First-principles data

unsupported 6-cation-layer (100) slab cleaved from ferroelectric o-HfO₂ (Pca21), c is the polar axis, 1×2 in-plane supercell, bare, 1 Ce on Hf sites per 51 Å² cell, in the outermost cation layer; r²SCAN+rVV10 (remark: this method missed its lab check; includes a lasting rearrangement of the host); segregation energy of Ce from the film's middle, negative if favorable: -1.009 eV per Ce